r²SCAN predicts that TaWMo intermetallic [#38] has an average DOS within approximately ±0.2 eV of the Fermi level of 0.442 states/eV per atom, a Drude ħω_p (rms average over x, y and z) of 7.185 eV and a direction-averaged ρλ of 8.574 10⁻¹⁶ Ω m².